Q: What does MACE-MPA-0 (machine-learned potential) give for orthorhombic Cd6 Hg2 P1 S7 (Amm2) (closely spaced impurity pair)?
A: The pair interaction energy (negative = attractive) is 0.242 eV.